First-principles data

Crystal; Symmetry; Case; Theory; Remark; Result
Al8Fe4Eu; I4/mmm, tetragonal; v_{Fe}^{×} defect, periodic cell with 26 atoms; hybrid DFT (HSE06); -; "D(E) averaged from about 0.4 eV below to about 0.4 eV above E_F 0.288 states/eV per atom; degree of spin polarisation around E_F -18.81 %; cell spin magnetic moment 30.94 μB; largest local magnetic moment (spin contribution) 6.852 μB"
Au8Ni4Ca; C2/m, monoclinic; Pt_{Au} defect (14-fold site), 1 out of 16; hybrid DFT (HSE06); -; D(E) averaged from about 0.4 eV below to about 0.4 eV above E_F 0.427 states/eV per atom
Sc8As3Se4; C2/m; Ga substituting for As (site 2 of 2), 1 in 6; mBEEF; -; D(E) averaged from about 0.4 eV below to about 0.4 eV above E_F 0.452 states/eV per atom
Co3SrGe2; P6/mmm, hexagonal; As_{Ge} defect, 1 out of 12; r2SCAN-L; -; D(E) averaged from about 0.4 eV below to about 0.4 eV above E_F 0.796 states/eV per atom
WV4Ti; F-43m, cubic; Cr_{W} defect, 1 out of 4; DFT-PBEsol; -; D(E) averaged from about 0.4 eV below to about 0.4 eV above E_F 1.365 states/eV per atom
Ga2Zn2Pt2Mg; R-3m, rhombohedral; Pd_{Pt} defect, 1 out of 8; HISS; -; D(E) averaged from about 0.4 eV below to about 0.4 eV above E_F 0.200 states/eV per atom
Ga5InSr5; P-6m2, hexagonal; -; hybrid DFT (HSE06); -; D(E) averaged from about 0.4 eV below to about 0.4 eV above E_F 0.467 states/eV per atom
Co4IrTi; F-43m, cubic; Nb_{Ti} defect, doped with 12.5% niobium; DFT (r2SCAN); doubtful; "D(E) averaged from about 0.4 eV below to about 0.4 eV above E_F 0.974 states/eV per atom; degree of spin polarisation around E_F -48.04 %; cell spin magnetic moment 56.56 μB; largest local magnetic moment (spin contribution) 1.912 μB"
iridium dioxide; Pa-3, cubic; Cd_{Ir} defect, doped with 6.25% cadmium; DFT-PBEsol; -; D(E) averaged from about 0.4 eV below to about 0.4 eV above E_F 0.596 states/eV per atom
Ga2CuPt4La; C2/m, monoclinic; -; OFR2; -; D(E) averaged from about 0.4 eV below to about 0.4 eV above E_F 0.421 states/eV per atom
VTa4Ge3; C2/c, monoclinic; Ge_{Ta}^{×} defect, periodic cell with 32 atoms; hybrid DFT (HSE06); -; D(E) averaged from about 0.4 eV below to about 0.4 eV above E_F 0.387 states/eV per atom
SnY4SbSe2; P2/m, monoclinic; -; r2SCAN+SOC; -; D(E) averaged from about 0.4 eV below to about 0.4 eV above E_F 0.269 states/eV per atom
gersdorffite-P213 (nickel sulfarsenide); -; Ni_{As}^{×} defect, periodic cell with 24 atoms; DFT-PBEsol; -; "D(E) averaged from about 0.4 eV below to about 0.4 eV above E_F 0.590 states/eV per atom; degree of spin polarisation around E_F -3.21 %; cell spin magnetic moment 0.459 μB; largest local magnetic moment (spin contribution) 0.285 μB"
Ga2Ni2Ba; I4/mmm, tetragonal; -; DFT (r2SCAN); -; D(E) averaged from about 0.4 eV below to about 0.4 eV above E_F 0.644 states/eV per atom
ZrHfSe2Te2; P-3m1, trigonal; Sb_{Se} defect (next to 3 Hf), 1 out of 16; DFT (LDA); -; D(E) averaged from about 0.4 eV below to about 0.4 eV above E_F 0.250 states/eV per atom
TiZr6C7; R-3m, rhombohedral; v_{Zr}^{×} defect (site 1 of 3), periodic cell with 42 atoms; hybrid DFT (HSE06); -; D(E) averaged from about 0.4 eV below to about 0.4 eV above E_F 0.211 states/eV per atom
Mo2TaS6; -; 2D sheet; DFT (r2SCAN); -; D(E) averaged from about 0.4 eV below to about 0.4 eV above E_F 0.283 states/eV per atom
Zr2PdAu3; P4mm; neutral Zr-on-Au antisite (next to 5 Au and 5 Zr), 24-atom cell; DFT (r2SCAN); -; D(E) averaged from about 0.4 eV below to about 0.4 eV above E_F 0.616 states/eV per atom
Mg2Ta2Ir3; R-3m; Ru substituting for Ir (11-fold site), 1 in 12; r2SCAN+SOC; -; D(E) averaged from about 0.4 eV below to about 0.4 eV above E_F 0.351 states/eV per atom
Pt2Sn2S3Se5; P3m1, trigonal; In_{Pt} defect (next to 6 Se), 1 out of 6; rVV10; -; D(E) averaged from about 0.4 eV below to about 0.4 eV above E_F 0.249 states/eV per atom
InBaO3; Pm-3m, cubic; Cd_{In} defect, 1 out of 7; r2SCAN+SOC; -; D(E) averaged from about 0.4 eV below to about 0.4 eV above E_F 0.821 states/eV per atom
Al2NiIr2MnTi2; P-4m2, tetragonal; v_{Ir}^{×} defect (site 1 of 2), periodic cell with 32 atoms; DFT-PBEsol; -; D(E) averaged from about 0.4 eV below to about 0.4 eV above E_F 0.643 states/eV per atom
Cu2CaO3; Pmmn, orthorhombic; K_{Ca} defect, 1 out of 8; hybrid DFT (HSE06); -; D(E) averaged from about 0.4 eV below to about 0.4 eV above E_F 0.183 states/eV per atom
Nb2ZrSnS8; P2/m, monoclinic; Sn_{Nb}^{×} defect (site 2 of 2), periodic cell with 24 atoms; HSE06+D3(BJ); -; D(E) averaged from about 0.4 eV below to about 0.4 eV above E_F 0.300 states/eV per atom